Simulation summary

With harmonic transition-state theory on r2SCAN+rVV10//rev-vdW-DF2, we obtain for the reaction Ru(chd)(CO)3* → Ru(cyclo[CH2CHCHCHCHCH])(CO)3* + H* on Ru(10-15) precovered with 1.2 chd per nm² (1.69 nm² cell, chd: 1,3-cyclohexadiene) (remark: the same calculation in rev-vdW-DF2 missed its lab check on clean surfaces' barriers; no saddle, as the path falls straight to the products; may be too fast, as any rise to the separated fragments isn't counted) a log10 of the reactive sticking probability at 300 °C, assuming no blocking by the layer of 0.0.
Calculations on the gas-phase dissociative ionization e⁻ + SeMe(NHtBu) → Se(NHtBu)⁺ + CH3 + 2 e⁻ with PBE0-D3(BJ)//ωB97X-D3(BJ) (remark: not checked against measurements) yield a 0 K thermochemical threshold energy of 10.00 eV.